Relaxed structures from a DFT study of interstitial O near the interface of SiO2 on the polar faces of 4H-SiC

They can include metastable forms and reference structures, such as a clean host or a free molecule. Learned potentials proposed many of the starting structures, and made any amorphous part.

A periodic cell (C91H8O64Si120, charge +1, net moment 1 μB), relaxed in HSE06:
283
Lattice="11.0972 0 0 -0.4268 11.089 0 -0.8096 0.6209 25.9901" pbc="T T T"
C 4.073 4.623 0.499
C 4.942 1.629 0.642
C 3.181 7.609 0.608
C 7.975 1.029 0.737
C 0.984 5.287 0.727
C 6.194 6.826 0.656
C 8.28 9.014 0.699
C 10.86 0.099 0.774
C 1.897 2.369 0.77
C 10.027 3.035 0.801
C 7.05 3.865 0.777
C 9.204 6.047 0.81
C 0.183 8.273 0.797
C 5.315 9.805 0.763
C 2.322 10.552 0.751
Si 3.637 2.891 1.23
Si 2.765 5.842 1.161
Si 5.757 5.107 1.272
Si 7.874 7.298 1.333
Si 4.918 8.045 1.255
Si 1.895 8.806 1.308
Si 7.042 10.311 1.265
Si 4.041 11.04 1.331
Si 1.466 0.65 1.383
Si 6.606 2.155 1.352
Si 0.617 3.568 1.391
Si 8.752 4.3 1.393
Si -0.21 6.57 1.441
Si 9.985 9.486 1.374
Si 9.643 1.35 1.504
C 2.764 5.84 3.128
C 4.946 8.003 3.114
C 6.597 2.125 3.246
C 3.626 2.892 3.166
C 5.751 5.081 3.179
C 7.902 7.293 3.221
C 1.907 8.803 3.206
C 7.033 10.296 3.195
C 4.031 11.029 3.218
C 1.47 0.663 3.274
C 9.605 1.375 3.341
C 0.628 3.602 3.272
C 8.75 4.338 3.269
C -0.198 6.565 3.3
C 10.002 9.511 3.262
Si 3.675 9.237 3.64
Si 5.318 3.368 3.838
Si 2.346 4.127 3.822
Si 7.454 5.574 3.847
Si 4.477 6.306 3.792
Si 1.519 7.083 3.848
Si 6.624 8.54 3.805
Si 6.157 0.403 3.859
Si 3.182 1.178 3.853
Si 0.208 1.895 3.926
Si 8.3 2.617 3.891
Si 10.456 4.838 3.894
Si 9.597 7.792 3.884
Si 0.616 10.024 3.876
Si 8.721 10.741 3.9
C 3.942 8.979 5.411
C 5.312 3.352 5.744
C 2.328 4.171 5.737
C 7.457 5.577 5.743
C 4.496 6.256 5.707
C 6.674 8.523 5.716
C 6.096 0.371 5.772
C 3.135 1.258 5.769
C 0.173 1.921 5.801
C 8.28 2.62 5.775
C 10.449 4.863 5.775
C 1.534 7.145 5.764
C 9.609 7.805 5.772
C 0.532 10.072 5.784
C 8.675 10.764 5.783
O 3.123 9.772 6.195
Si 1.435 0.711 6.421
Si 9.557 1.397 6.396
Si 6.574 2.125 6.392
Si 3.592 2.959 6.399
Si 0.634 3.647 6.391
Si 8.731 4.353 6.379
Si 5.758 5.06 6.363
Si 2.783 5.872 6.391
Si -0.208 6.587 6.386
Si 7.912 7.297 6.365
Si 5.047 7.904 6.363
Si 9.942 9.545 6.411
Si 6.985 10.252 6.405
Si 4.405 0.18 6.532
Si 1.666 8.845 6.529
C 5.722 5.116 8.246
C 7.855 7.335 8.24
C 4.867 8.08 8.239
C 1.456 0.691 8.307
C 9.559 1.398 8.265
C 6.567 2.134 8.272
C 3.601 2.912 8.299
C 0.635 3.643 8.267
C 8.725 4.361 8.254
C 2.752 5.861 8.283
C -0.221 6.593 8.259
C 9.982 9.545 8.296
C 6.992 10.284 8.291
C 1.85 8.817 8.351
C 4.011 11.078 8.36
Si 6.988 3.866 8.849
Si 9.152 6.116 8.839
Si 7.86 0.925 8.932
Si 1.896 2.424 8.945
Si 10.03 3.113 8.862
Si 4.026 4.63 8.934
Si 1.043 5.359 8.927
Si 6.157 6.836 8.897
Si 3.169 7.578 8.924
Si 8.273 9.051 8.919
Si 5.293 9.802 8.929
Si -0.689 11.278 8.928
Si 4.875 1.703 9
Si 0.145 8.304 8.958
Si 2.295 10.557 8.969
C 10.04 3.103 10.719
C 6.971 3.858 10.695
C 9.149 6.129 10.682
C 7.861 0.933 10.836
C 1.894 2.425 10.844
C 4.024 4.627 10.834
C 1.038 5.357 10.83
C 6.149 6.844 10.786
C 3.177 7.586 10.823
C 0.165 8.305 10.825
C 8.275 9.056 10.807
C 5.287 9.797 10.828
C 2.305 10.543 10.834
C -0.686 11.285 10.813
C 4.866 1.676 10.903
Si 8.72 4.363 11.108
Si 1.45 0.694 11.433
Si 5.758 5.105 11.401
Si -0.277 6.566 11.422
Si 7.866 7.309 11.4
Si 1.877 8.811 11.441
Si 9.989 9.557 11.421
Si 9.57 1.438 11.473
Si 6.596 2.18 11.477
Si 3.583 2.923 11.529
Si 0.588 3.635 11.475
Si 2.75 5.86 11.468
Si 4.884 8.074 11.476
Si 7.001 10.291 11.453
Si 4.006 11.014 11.503
C 8.725 4.347 12.828
C 1.458 0.692 13.281
C 5.804 5.093 13.274
C -0.302 6.54 13.314
C 7.884 7.278 13.289
C 1.861 8.807 13.307
C 9.997 9.571 13.28
C 7.002 10.291 13.335
C 9.566 1.464 13.443
C 6.608 2.19 13.398
C 0.547 3.638 13.42
C 2.769 5.873 13.366
C 4.903 8.067 13.409
C 4.004 10.992 13.416
C 3.565 2.937 13.478
Si 7.623 5.446 13.803
Si 8.341 2.893 13.892
Si 10.177 4.802 13.862
Si 4.541 6.31 13.932
Si 1.405 7.082 13.912
Si 9.578 7.824 13.86
Si 0.6 10.059 13.9
Si 8.71 10.786 13.946
Si 6.154 0.44 13.982
Si 3.144 1.16 13.979
Si 0.208 1.886 14.01
Si 5.335 3.429 13.976
Si 6.648 8.536 13.97
Si 3.539 9.225 14.048
Si 2.228 4.211 14.057
C 8.703 4.418 15.145
H 1.244 7.154 15.358
O 9.519 7.953 15.486
O 0.652 10.227 15.54
O 6.048 0.448 15.593
O 2.936 1.038 15.604
O 5.502 3.646 15.6
O 4.782 6.174 15.555
O 6.975 8.569 15.595
O 8.713 10.521 15.571
O 0.415 1.672 15.665
O 1.968 4.503 15.665
O 3.311 8.945 15.658
Si 8.468 9.011 16.14
Si 1.513 0.555 16.235
H 8.685 4.46 16.23
Si 5.169 4.929 16.531
H 10.392 1.792 17.102
Si 2.379 5.148 17.104
O 2.423 6.761 17.093
Si 3.062 8.254 17.123
Si 6.21 0.752 17.159
O 7.441 1.778 17.326
O 3.858 4.582 17.404
O 6.25 5.291 17.664
O 8.731 8.951 17.703
O 4.877 1.464 17.753
O 4.52 8.193 17.798
O 1.208 11.504 17.831
O 6.057 10.408 17.869
O 10.007 1.558 17.954
O 2.068 9.11 18.067
O 1.487 4.596 18.331
Si 8.595 2.165 18.389
O 8.696 3.787 18.509
Si 5.561 9.074 18.648
O 8.93 6.485 18.713
Si 8.37 7.989 18.946
Si 1.463 10.327 18.946
Si 4.537 2.223 19.147
O 6.76 8.075 19.053
O 2.975 2.608 19.267
Si 5.86 5.046 19.261
O 5.463 3.493 19.416
Si 8.678 5.077 19.489
Si 1.871 3.71 19.648
H 4.811 5.942 19.736
O 0.053 10.018 19.656
O 8.163 1.466 19.782
O 4.842 9.565 19.992
O 7.205 5.232 20.14
O 0.518 3.008 20.189
O 2.492 10.666 20.17
O 4.94 1.173 20.296
O 9.031 8.595 20.272
O 9.773 4.853 20.647
Si 4.041 10.773 20.674
Si 10.078 9.69 20.816
O 2.432 4.651 20.872
Si 8.671 1.167 21.278
Si -0.524 3.601 21.29
O 9.243 10.981 21.314
O 9.534 2.463 21.741
O 1.055 6.697 21.748
O -0.247 9.013 22.07
O 7.35 0.933 22.208
Si 1.65 5.244 22.164
O 4.51 10.683 22.224
O 0.407 4.222 22.485
Si 0.197 7.632 22.747
Si 5.627 11.521 23.058
O 9.983 6.782 23.22
O 2.529 5.499 23.503
O 5.241 1.562 23.852
O 1.154 7.917 24.03
O 8.842 4.45 24.13
O 4.11 3.69 24.219
O 9.777 2.025 24.337
O 5.086 5.97 24.282
O 3.954 8.17 24.268
O 6.701 8.234 24.264
O 2.399 10.108 24.339
O 6.17 10.637 24.29
O 0.006 11.231 24.34
O 2.632 1.574 24.371
O 8.72 10.37 24.352
Si 9.608 5.864 24.483
Si 3.683 5.167 24.587
Si 4.085 2.197 24.744
Si 2.453 8.549 24.744
Si 5.346 7.489 24.784
Si 7.322 9.662 24.826
Si 1.507 11.311 24.895
Si 9.642 11.618 24.895
Si 8.812 3.109 25.064
O -0.084 5.652 25.309
O 7.467 2.124 25.356
O 8.574 6.75 25.372
H 1.001 2.998 25.666
H 6.276 4.464 25.673
H -0.665 8.841 25.694
H 4.487 10.465 25.661

A periodic cell (C91H8O64Si120, charge +1, net moment 1 μB), relaxed in HSE06:
283
Lattice="11.0972 0 0 -0.4268 11.089 0 -0.8096 0.6209 25.9901" pbc="T T T"
C 4.061 4.635 0.483
C 4.928 1.63 0.625
C 3.167 7.614 0.61
C 10.837 0.099 0.743
C 7.962 1.037 0.705
C 1.881 2.376 0.736
C 0.968 5.292 0.718
C 6.162 6.851 0.678
C 8.278 9.01 0.675
C 2.312 10.551 0.736
C 10.013 3.042 0.787
C 7.037 3.892 0.753
C 9.185 6.056 0.801
C 0.175 8.275 0.785
C 5.303 9.807 0.757
Si 3.624 2.903 1.193
Si 2.751 5.845 1.156
Si 7.042 10.31 1.222
Si 1.442 0.652 1.336
Si 6.598 2.178 1.305
Si 5.737 5.123 1.273
Si 7.855 7.309 1.333
Si 4.88 8.07 1.295
Si 1.885 8.805 1.306
Si 4.03 11.034 1.323
Si 0.605 3.57 1.378
Si 8.738 4.31 1.383
Si -0.227 6.574 1.43
Si 9.977 9.486 1.356
Si 9.627 1.354 1.484
C 3.619 2.912 3.114
C 2.749 5.837 3.118
C 7.051 10.291 3.136
C 1.441 0.657 3.209
C 6.6 2.163 3.188
C 5.728 5.103 3.182
C 7.875 7.309 3.221
C 4.886 8.05 3.178
C 1.889 8.789 3.194
C 9.997 9.509 3.244
C 4.032 11.028 3.22
C 9.595 1.379 3.324
C 0.619 3.6 3.26
C 8.735 4.349 3.26
C -0.224 6.561 3.286
Si 6.221 0.434 3.748
Si 3.141 1.209 3.742
Si 5.308 3.378 3.816
Si 2.34 4.122 3.811
Si 7.436 5.586 3.844
Si 4.449 6.328 3.808
Si 1.493 7.061 3.838
Si 6.593 8.562 3.804
Si 3.594 9.254 3.777
Si 0.614 10.017 3.849
Si 0.202 1.888 3.907
Si 8.295 2.628 3.88
Si 10.444 4.835 3.887
Si 9.579 7.794 3.877
Si 8.727 10.74 3.88
C 6.231 0.42 5.611
C 3.13 1.207 5.611
C 5.311 3.368 5.729
C 2.351 4.117 5.735
C 7.44 5.588 5.741
C 4.456 6.339 5.722
C 1.494 7.07 5.742
C 6.588 8.559 5.715
C 3.597 9.26 5.669
C 0.197 1.886 5.79
C 8.287 2.623 5.77
C 10.445 4.839 5.769
C 9.583 7.8 5.764
C 0.62 10.023 5.754
C 8.719 10.745 5.771
Si 4.033 11.026 5.859
Si 4.89 8.066 6.349
Si 1.486 0.657 6.372
Si 9.572 1.388 6.38
Si 6.571 2.122 6.37
Si 3.621 2.872 6.377
Si 0.644 3.619 6.379
Si 8.727 4.353 6.369
Si 5.729 5.102 6.355
Si 2.764 5.839 6.378
Si -0.217 6.571 6.364
Si 7.863 7.32 6.353
Si 1.904 8.799 6.367
Si 10.008 9.524 6.387
Si 7.005 10.269 6.365
O 4.551 0.325 7.425
C 5.725 5.106 8.246
C -0.21 6.578 8.244
C 7.858 7.335 8.234
C 1.514 0.662 8.288
C 9.577 1.387 8.259
C 6.57 2.118 8.282
C 3.626 2.87 8.309
C 0.652 3.618 8.262
C 8.734 4.356 8.251
C 2.76 5.841 8.282
C 4.878 8.069 8.264
C 1.916 8.798 8.276
C 10.011 9.538 8.278
C 6.983 10.289 8.284
C 4.05 11.066 8.698
Si 7.001 3.858 8.846
Si 9.163 6.114 8.827
Si 7.871 0.923 8.939
Si 1.922 2.402 8.947
Si 10.044 3.105 8.855
Si 4.03 4.61 8.93
Si 1.054 5.341 8.916
Si 6.166 6.822 8.893
Si 3.186 7.558 8.931
Si 0.191 8.293 8.904
Si 8.294 9.047 8.903
Si -0.661 11.268 8.91
Si 5.363 9.701 9.04
Si 2.248 10.474 9.031
Si 4.914 1.755 9.145
C 10.056 3.099 10.716
C 6.988 3.857 10.701
C 9.164 6.129 10.675
C 4.037 4.621 10.841
C 1.053 5.347 10.825
C 6.164 6.839 10.792
C 3.194 7.576 10.838
C 0.199 8.302 10.794
C 8.297 9.056 10.799
C -0.661 11.284 10.804
C 7.876 0.933 10.852
C 1.919 2.417 10.856
C 5.319 9.78 10.903
C 2.318 10.525 10.881
C 4.897 1.71 11.016
Si 8.738 4.363 11.107
Si 5.773 5.1 11.409
Si -0.256 6.565 11.406
Si 7.884 7.306 11.397
Si 10.019 9.551 11.406
Si 1.464 0.697 11.451
Si 9.592 1.436 11.474
Si 6.633 2.193 11.528
Si 0.604 3.63 11.475
Si 2.761 5.849 11.474
Si 4.898 8.049 11.513
Si 1.894 8.788 11.465
Si 7.04 10.293 11.483
Si 3.594 2.937 11.578
Si 4.029 11.022 11.556
C 8.743 4.343 12.831
C 1.479 0.69 13.297
C 5.821 5.088 13.288
C -0.282 6.541 13.302
C 7.904 7.277 13.289
C 1.877 8.798 13.327
C 10.02 9.567 13.272
C 9.591 1.461 13.448
C 6.642 2.191 13.443
C 0.565 3.636 13.423
C 2.783 5.866 13.376
C 4.92 8.056 13.438
C 7.028 10.288 13.359
C 3.578 2.943 13.519
C 4.022 10.987 13.453
Si 7.645 5.445 13.807
Si 8.372 2.896 13.912
Si 10.199 4.805 13.858
Si 1.418 7.072 13.922
Si 9.599 7.822 13.856
Si 0.617 10.055 13.91
Si 6.18 0.437 14.012
Si 3.161 1.161 14.008
Si 0.227 1.886 14.021
Si 5.357 3.428 14.005
Si 4.554 6.299 13.951
Si 6.67 8.529 13.984
Si 8.739 10.783 13.955
Si 2.239 4.211 14.077
Si 3.555 9.217 14.074
C 8.736 4.429 15.15
H 1.25 7.135 15.367
O 9.546 7.949 15.483
O 0.66 10.225 15.55
O 6.061 0.429 15.619
O 2.946 1.031 15.629
O 5.526 3.648 15.627
O 4.787 6.166 15.574
O 7.002 8.56 15.607
O 8.747 10.513 15.579
O 0.428 1.672 15.675
O 1.963 4.508 15.68
O 3.316 8.939 15.68
Si 8.496 9.003 16.146
H 8.723 4.477 16.235
Si 1.518 0.551 16.25
Si 5.175 4.927 16.557
H 10.408 1.803 17.119
Si 2.38 5.144 17.121
O 2.428 6.758 17.114
Si 3.068 8.249 17.145
Si 6.222 0.75 17.181
O 7.455 1.776 17.329
O 3.859 4.574 17.418
O 6.25 5.296 17.693
O 8.751 8.943 17.71
O 4.891 1.47 17.768
O 4.529 8.189 17.812
O 1.209 11.5 17.846
O 6.067 10.409 17.897
O 10.017 1.562 17.967
O 2.075 9.108 18.085
O 1.486 4.587 18.342
Si 8.602 2.167 18.397
O 8.698 3.788 18.516
O 8.934 6.482 18.721
Si 5.567 9.071 18.666
Si 8.378 7.987 18.956
Si 1.464 10.324 18.961
O 6.769 8.074 19.065
Si 4.543 2.222 19.165
O 2.981 2.605 19.28
Si 5.866 5.045 19.29
O 5.466 3.492 19.441
Si 8.685 5.077 19.499
Si 1.874 3.705 19.66
O 0.052 10.017 19.663
O 8.161 1.465 19.785
H 4.819 5.941 19.769
O 4.838 9.555 20.006
O 0.525 2.998 20.202
O 7.217 5.229 20.16
O 2.491 10.665 20.186
O 4.944 1.165 20.307
O 9.035 8.594 20.283
O 9.787 4.854 20.649
Si 4.041 10.767 20.688
Si 10.079 9.693 20.825
O 2.431 4.656 20.876
Si 8.668 1.169 21.281
Si -0.519 3.598 21.297
O 9.242 10.985 21.316
O 9.529 2.467 21.738
O 1.044 6.7 21.747
O -0.244 9.021 22.079
O 7.347 0.933 22.208
Si 1.647 5.252 22.166
O 4.511 10.676 22.235
O 0.41 4.222 22.492
Si 0.188 7.634 22.751
Si 5.624 11.526 23.062
O 9.967 6.791 23.212
O 2.53 5.517 23.497
O 5.234 1.574 23.837
O 1.139 7.909 24.038
O 8.834 4.458 24.111
O 4.092 3.696 24.21
O 2.624 1.569 24.348
O 9.771 2.031 24.319
O 5.083 5.981 24.294
O 3.935 8.17 24.262
O 6.677 8.237 24.259
O 2.382 10.103 24.323
O 8.709 10.368 24.319
O 6.164 10.648 24.298
O -0.005 11.235 24.325
Si 9.59 5.873 24.474
Si 3.678 5.177 24.584
Si 4.07 2.201 24.728
Si 2.439 8.549 24.747
Si 5.324 7.503 24.797
Si 7.318 9.659 24.81
Si 1.496 11.309 24.88
Si 9.626 11.619 24.869
Si 8.805 3.117 25.045
O 7.459 2.134 25.327
O -0.103 5.661 25.3
O 8.549 6.753 25.361
H 0.978 3.019 25.633
H 6.268 4.524 25.649
H -0.669 8.841 25.681
H 4.456 10.438 25.654

A periodic cell (C91H8O64Si120), relaxed in HSE06:
283
Lattice="11.0972 0 0 -0.4268 11.089 0 -0.8096 0.6209 25.9901" pbc="T T T"
C 4.064 4.645 0.475
C 4.932 1.637 0.617
C 3.17 7.622 0.61
C 10.837 0.104 0.737
C 7.964 1.043 0.708
C 1.882 2.383 0.727
C 0.972 5.298 0.72
C 6.165 6.857 0.678
C 8.281 9.017 0.677
C 2.314 10.557 0.728
C 10.015 3.047 0.786
C 7.039 3.896 0.756
C 9.188 6.061 0.804
C 0.178 8.281 0.786
C 5.308 9.811 0.75
Si 3.627 2.913 1.186
Si 2.754 5.852 1.16
Si 7.043 10.316 1.232
Si 1.442 0.657 1.33
Si 6.6 2.182 1.312
Si 5.74 5.129 1.277
Si 7.859 7.315 1.338
Si 4.884 8.078 1.3
Si 1.889 8.814 1.312
Si 4.035 11.04 1.319
Si 0.609 3.575 1.381
Si 8.74 4.315 1.389
Si -0.223 6.58 1.435
Si 9.981 9.492 1.361
Si 9.63 1.359 1.488
C 3.623 2.926 3.093
C 2.753 5.846 3.116
C 7.052 10.299 3.142
C 1.439 0.663 3.193
C 6.601 2.164 3.191
C 5.731 5.109 3.182
C 7.879 7.314 3.223
C 4.89 8.059 3.178
C 1.895 8.799 3.195
C 10.002 9.516 3.245
C 4.035 11.037 3.201
C 9.598 1.385 3.324
C 0.622 3.606 3.259
C 8.739 4.354 3.261
C -0.219 6.568 3.288
Si 3.142 1.22 3.722
Si 6.214 0.436 3.769
Si 5.308 3.382 3.816
Si 2.345 4.128 3.812
Si 7.439 5.591 3.848
Si 4.452 6.337 3.812
Si 1.499 7.072 3.845
Si 6.596 8.568 3.812
Si 3.602 9.272 3.786
Si 0.208 1.891 3.91
Si 8.296 2.631 3.884
Si 10.448 4.84 3.892
Si 9.584 7.801 3.882
Si 0.622 10.027 3.853
Si 8.73 10.745 3.886
C 6.22 0.416 5.633
C 3.125 1.231 5.553
C 5.311 3.371 5.726
C 2.353 4.126 5.732
C 7.443 5.591 5.742
C 4.46 6.345 5.722
C 1.501 7.082 5.747
C 6.595 8.561 5.717
C 3.61 9.274 5.669
C 0.202 1.888 5.791
C 8.288 2.624 5.77
C 10.447 4.844 5.771
C 9.589 7.805 5.766
C 0.629 10.032 5.755
C 8.725 10.747 5.771
Si 4.024 11.055 5.92
Si 1.511 0.667 6.378
Si 9.578 1.39 6.384
Si 6.568 2.118 6.37
Si 3.617 2.865 6.37
Si 0.649 3.621 6.38
Si 8.728 4.354 6.372
Si 5.729 5.102 6.356
Si 2.768 5.845 6.382
Si -0.21 6.577 6.369
Si 7.867 7.324 6.357
Si 4.892 8.075 6.356
Si 1.919 8.816 6.382
Si 10.018 9.531 6.393
Si 7.009 10.272 6.374
O 4.234 0.351 7.441
C 5.726 5.103 8.245
C -0.207 6.58 8.247
C 7.864 7.332 8.236
C 1.512 0.661 8.3
C 9.579 1.387 8.26
C 6.563 2.103 8.273
C 3.624 2.867 8.307
C 0.653 3.621 8.263
C 8.731 4.351 8.251
C 2.764 5.845 8.285
C 4.89 8.069 8.265
C 1.925 8.813 8.289
C 10.021 9.537 8.282
C 7.01 10.279 8.282
C 4.044 11.011 8.736
Si 6.991 3.845 8.84
Si 9.164 6.112 8.826
Si 7.872 0.914 8.93
Si 1.923 2.394 8.945
Si 10.045 3.102 8.853
Si 4.03 4.602 8.925
Si 1.057 5.342 8.915
Si 6.164 6.824 8.888
Si 3.193 7.57 8.93
Si 0.207 8.3 8.904
Si 8.303 9.048 8.9
Si -0.651 11.271 8.91
Si 5.353 9.743 9.017
Si 4.899 1.696 9.113
Si 2.291 10.501 9.072
C 10.054 3.094 10.716
C 6.984 3.847 10.697
C 9.161 6.121 10.675
C 7.872 0.925 10.848
C 4.035 4.615 10.839
C 1.052 5.342 10.826
C 6.163 6.831 10.791
C 3.191 7.576 10.844
C 0.194 8.294 10.8
C 8.296 9.05 10.801
C -0.669 11.279 10.809
C 1.913 2.407 10.86
C 5.319 9.773 10.903
C 2.287 10.512 10.928
C 4.89 1.697 11.003
Si 8.733 4.355 11.101
Si 5.77 5.093 11.401
Si -0.259 6.56 11.403
Si 7.881 7.301 11.392
Si 10.015 9.546 11.404
Si 1.454 0.684 11.465
Si 9.586 1.428 11.468
Si 6.621 2.18 11.513
Si 0.604 3.622 11.471
Si 2.762 5.848 11.469
Si 4.901 8.052 11.504
Si 1.883 8.785 11.478
Si 7.029 10.281 11.477
Si 4.016 11.006 11.545
Si 3.594 2.924 11.564
C 8.738 4.336 12.826
C 1.467 0.688 13.314
C 5.817 5.081 13.285
C -0.287 6.533 13.303
C 7.9 7.271 13.288
C 1.869 8.783 13.346
C 10.017 9.561 13.275
C 9.584 1.456 13.45
C 6.636 2.183 13.435
C 0.561 3.631 13.427
C 2.78 5.858 13.375
C 4.917 8.049 13.439
C 7.026 10.282 13.36
C 3.575 2.933 13.514
C 4.018 10.979 13.457
Si 7.64 5.439 13.801
Si 8.364 2.888 13.904
Si 10.193 4.798 13.853
Si 4.551 6.293 13.945
Si 1.413 7.059 13.927
Si 9.595 7.815 13.852
Si 0.612 10.047 13.917
Si 6.174 0.429 14.003
Si 3.157 1.153 14.006
Si 0.219 1.883 14.026
Si 5.352 3.419 13.995
Si 6.666 8.524 13.98
Si 8.734 10.778 13.951
Si 2.239 4.202 14.07
Si 3.552 9.21 14.072
C 8.729 4.421 15.145
H 1.242 7.098 15.374
O 9.543 7.941 15.483
O 6.066 0.427 15.617
O 2.943 1.032 15.633
O 5.521 3.636 15.622
O 4.782 6.156 15.573
O 6.999 8.555 15.608
O 0.655 10.22 15.561
O 8.745 10.509 15.58
O 0.417 1.671 15.688
O 1.974 4.496 15.681
O 3.321 8.935 15.686
Si 8.494 8.998 16.139
Si 1.515 0.55 16.249
H 8.716 4.47 16.23
Si 5.176 4.916 16.547
H 10.405 1.781 17.107
Si 2.388 5.137 17.116
O 2.434 6.751 17.123
Si 3.071 8.244 17.143
Si 6.222 0.748 17.174
O 7.453 1.776 17.333
O 3.866 4.568 17.424
O 6.254 5.285 17.685
O 8.751 8.941 17.707
O 4.891 1.468 17.766
O 4.53 8.184 17.819
O 1.213 11.497 17.848
O 6.065 10.41 17.9
O 10.019 1.56 17.964
O 2.079 9.1 18.091
O 1.491 4.582 18.339
Si 8.605 2.164 18.393
O 8.704 3.786 18.517
O 8.938 6.482 18.722
Si 5.569 9.07 18.665
Si 8.381 7.987 18.951
Si 1.47 10.322 18.959
O 6.773 8.074 19.066
Si 4.546 2.219 19.162
O 2.984 2.602 19.286
Si 5.868 5.041 19.279
O 5.47 3.489 19.443
Si 8.687 5.075 19.497
Si 1.878 3.705 19.658
O 0.058 10.015 19.665
O 8.167 1.465 19.784
H 4.822 5.939 19.759
O 4.844 9.552 20.01
O 0.528 3 20.201
O 7.217 5.228 20.154
O 2.497 10.662 20.185
O 4.949 1.162 20.304
O 9.039 8.594 20.279
O 9.787 4.854 20.649
Si 4.046 10.765 20.688
Si 10.083 9.691 20.825
O 2.433 4.659 20.873
Si 8.672 1.169 21.28
Si -0.515 3.6 21.297
O 9.246 10.984 21.313
O 9.535 2.467 21.736
O 1.042 6.701 21.745
O -0.244 9.02 22.08
O 7.35 0.935 22.203
Si 1.651 5.255 22.165
O 4.516 10.678 22.235
O 0.415 4.223 22.49
Si 0.19 7.633 22.755
Si 5.628 11.532 23.062
O 9.968 6.792 23.212
O 2.536 5.523 23.491
O 5.236 1.586 23.824
O 1.145 7.909 24.037
O 8.838 4.46 24.11
O 4.092 3.704 24.201
O 2.631 1.571 24.339
O 9.767 2.034 24.314
O 5.087 5.989 24.288
O 3.937 8.175 24.262
O 6.677 8.247 24.259
O 2.378 10.105 24.313
O 8.71 10.372 24.315
O 6.169 10.657 24.296
O -0.004 11.246 24.317
Si 9.591 5.876 24.48
Si 3.683 5.185 24.584
Si 4.074 2.209 24.726
Si 5.326 7.509 24.802
Si 2.441 8.555 24.752
Si 7.32 9.666 24.816
Si 1.498 11.314 24.877
Si 9.626 11.624 24.87
Si 8.806 3.12 25.049
O 7.458 2.141 25.328
O -0.1 5.671 25.3
O 8.547 6.755 25.361
H 0.975 3.029 25.625
H 4.469 10.436 25.648
H 6.271 4.526 25.652
H -0.665 8.847 25.683
